Calculated properties

* Si(100)-(2×1), with one H on each dimer atom, band of the antisymmetric Hf-Cl stretch of Cl bonded to Hf (2 modes per cell) at the reacting site after the step Si-H* + HfCl4 → Si-HfCl3* + HCl, 1.2 nm² cell: DFT-PBEsol (remark: not checked against measurements; the product may have lower forms; rough, from few k-points) absolute IR intensity A per cell (E ∥ surface, both directions summed) 180 km/mol
* amorphous SiO2 surface with 4.1 OH groups per nm², band of the skeletal bend at CH bonded to two C and Hf (mixed with the bend of CH bonded to two C and Hf; skeletal bend at Hf bonded to five C, N and two O; 2 modes per cell) at the reacting site after the step O-H* + O-Hf(C5H5)(NMe2)2* → (O)2Hf(C5H5)(NMe2)* + HNMe2 (earlier: HfCp(NMe2)3 binds at O-H and loses NMe2 as HNMe2), cell area 1.5 nm²: rev-vdW-DF2 (remark: not checked against measurements; one small patch, and a learned potential made the glass; the product may have lower forms) integrated IR absorption intensity per cell, polarised along the surface normal 0.3 km/mol